Calculated properties

## monoclinic hafnium dioxide, Sn–Zr defect pair (Sn_Hf–Zr_Hf), charge -1, spin 1/2, about C1 symmetry, nucleus: Hf with 7 O at 2.06 to 2.23 Å, 4.0 Å from the atom with the most spin
DD-PBE0 on HSE06 geometries results
remark: this charge is never the stable one; the isotropic part lacks core polarization
isotropic ¹⁷⁷Hf hyperfine coupling a: 7.17 MHz
axial ¹⁷⁷Hf hyperfine coupling b (A∥ = a + 2b): 0.80 MHz

## reaction Al(hfac)Cl2* → Al(hfac)Cl* + Cl* on Al/Cu-terminated η2-CuAl(001) (axes b < c < a), hfac: hexafluoroacetylacetonate
RPBE//rev-vdW-DF2 results
activation barrier from the adsorbed reactant: 0.04 eV
energy of the transition state relative to the gas-phase reactant: -1.06 eV

## MgO(100) at zero adsorbate coverage, reaction MgCl2(en)* + 2 H* (on O) → Mg vacancy holding 2 H + MgCl2(en)(g) (en = ethylenediamine) at a top Mg atom (originally bonded to 5 O), A = 1.41 nm² per surface cell
r2SCAN+rVV10 results
remark: not checked against measurements; a state may be metastable
desorption energy of the etch product: 2.71 eV

## pristine (010) surface of β-Ga₂O₃, ordered monolayer of the amine C6H7N (R-NH2 → RNH2*, R = phenyl)
optB88-vdW on rev-vdW-DF2 geometries results
remark: not checked against measurements; the uncoated surface has a lower, rebuilt form; a small difference, which magnifies errors
reaction energy per added molecule (on going from 1.46 to 2.91 per nm², negative if favourable): -1.8 eV
reaction energy per added molecule (on going from 2.91 to 4.37 per nm², negative if favourable): -1.7 eV

## nickel monosilicide (space group Pnma), random substitution of silicon by tin, c = 3.1/100 per lattice site, or 6% relative to Si sites only
PBEsol results
density: 6.34 g/cm³
volume change from the perfect crystal with as many sites (uncertain by 0.5 points or more): 2.3 %

## RhF₅I + HI → RhF₄I₂ + HF TS (protolysis, gas phase), 2S+1 = 4
ωB97X-D3(BJ) results
magnitude of the imaginary frequency: 716 cm-1
total Hirshfeld charge on the first reactant's atoms: -0.27 e
net spin population on the first reactant's atoms: 3.02

## bare Ag(111) substrate, ordered monolayer of the alkyne C20H38 (R-C≡CH → RCC* + ½ H2, R = octadecyl)
BEEF-vdW on rev-vdW-DF2 geometries results
remark: this kind of calculation missed its lab check
packing density with the lowest energy per molecule (out of 3.97, 4.63 and 5.56): 5.56 molecules/nm²

## Mo((CH3)3CN)2(N(CH3)2)2 adsorbed on Si-terminated tetragonal MoSi2(112) precovered with 3.6 I per nm², 1.65 nm² cell
rev-vdW-DF2 results
remark: this method missed its lab check on clean surfaces
adsorption energy (negative if bound): -2.63 eV

## Ni_i in amorphous GeSe, 0 charge state, average over supercells
PBEsol on r2SCAN geometries results
remark: not checked against measurements; a learned potential made the glass
barrier to migrate 10 Å from its lowest site: 1.16 eV

## m-zirconium oxide, Ca–H defect pair (Ca_Zr–Hᵢ), charge-state-specific ground-state geometry
HSE06 results
remark: the pair may not be bound; not checked against measurements
transition level above the valence band top at a hydrostatic volume change of -1.5% (-1/-3): 4.540 eV
transition level above the valence band top at a hydrostatic volume change of +1.5% (-1/-3): 4.475 eV
transition level above the valence band top at +2% biaxial strain in the (001) plane (-1/-3): 4.408 eV
transition level above the valence band top at -1% strain under uniaxial stress along [100] (-1/-3): 4.532 eV
transition level above the valence band top at +1% strain under uniaxial stress along [100] (-1/-3): 4.462 eV

## amorphous indium gallium oxide with an atomic In:Ga ratio of 1:2, Ga atom (neighbours O at 1.81, 1.86 and 1.93 Å; H at 1.58 Å; nearest metal Ga at 3.18 Å; 1.58 Å from the defect) at an O vacancy holding one H (charge -1; as H on metal; the missing O was bonded to 2 In and 1 Ga; nearest metals Ga at 1.6 Å, In at 2.4 Å, In at 2.5 Å, Ga at 3.2 Å and Ga at 3.4 Å)
r2SCAN ΔSCF results
remark: not checked against measurements; a learned potential made the glass; metals trap two of the electrons, and in HSE06 such forms are almost never as stable as charge +1; includes a lasting rearrangement of the glass; without the cell's charged background, about 0.2 eV higher per unit of positive charge
core-level Ga 2p binding-energy shift (relative to its element's mean in the defect-free film): 0.13 eV

## AlCl₃* dissociation to AlCl₂* and Cl* on the Al/Ir-terminated IrAl(110) surface at a preadsorbed PF₃ coverage of 2.9 nm⁻², lateral cell area: 1.02 nm²
optB88-vdW//rev-vdW-DF2 results
remark: the same calculation in rev-vdW-DF2 missed its lab check on clean surfaces' barriers; the clean surface's value is doubtful
energy of the transition state less that on the clean surface, both relative to the gas: -0.03 eV